DFT results

We ran r2SCAN on the (100) surface of PtSi2 (space group Pnnm) (11.3 Å film) and found that its work function is 4.91 eV.

We ran PBEsol on the (100) surface of Sc$_{6}$RuCo (space group I4/mmm, No. 139) (4.4-Å-thick slab) and found that its work function is 3.32 eV.

We ran r2SCAN on a (10-11)-oriented film of Mg$_{2}$LaAs$_{2}$ (thickness t ≈ 10 Å (ordered-cell indices), Bi substitution at the outermost As sites) and found that its work function is 4.44 eV.

We ran r2SCAN on the (100) surface of NiPS (space group Pca21) (10.9 Å film) and found that its work function is 5.24 eV.

We ran PBEsol on the (010) surface of ScTi$_{2}$Sb (space group Cmcm, No. 63) (9.8-Å-thick slab) and found that its work function is 2.70 eV.

We ran PBEsol+SOC on the (110) surface of HfFeRhAl (space group F-43m, No. 216) (4.3-Å-thick slab) and found that its work function is 4.23 eV.

When the (0001) surface of Co$_{2}$Ga$_{2}$Sn (space group P-3m1, No. 164) (9.7-Å-thick slab) is calculated with HSE06, the work function is 4.68 eV.

We ran r2SCAN on a (100)-oriented film of Zr$_{2}$Sn (with a thickness of about 8 Å) and found that its work function is 3.83 eV.

When the (110) surface of NbRuNiAl (space group F-43m, No. 216) (8.6-Å-thick slab) is calculated with r2SCAN, the work function is 4.43 eV.

We ran PBEsol on the (010) surface of BaCu$_{2}$Ga$_{5}$ (space group Immm, No. 71) (14.2-Å-thick slab) and found that its work function is 3.95 eV.

When the (10-10) surface of Y$_{3}$PBi$_{2}$ (space group P-3m1, No. 164) (14.6-Å-thick slab) is calculated with r2SCAN, the work function is 3.37 eV.

When a (110)-oriented film of HfCu$_{2}$In (with a thickness of about 9 Å) is calculated with r2SCAN, the work function is 4.60 eV.

When the (110) surface of Pd$_{8}$Sn (space group I4/mmm, No. 139) (5.9-Å-thick slab) is calculated with r2SCAN, the work function is 4.90 eV.

We ran vdW-DF3-opt2 on the (100) surface of MgY$_{2}$S$_{3}$ (space group I4/mmm, No. 139) (7.6-Å-thick slab) and found that its work function is 3.35 eV.

We ran r2SCAN+SOC on the (001) surface of HfGe (space group Fm-3m) (16.1 Å film) and found that its work function is 4.42 eV.

When the (10-10) surface of MgYAl (space group P6$_{3}$/mmc, No. 194) (8.7-Å-thick slab) is calculated with r2SCAN, the work function is 3.57 eV.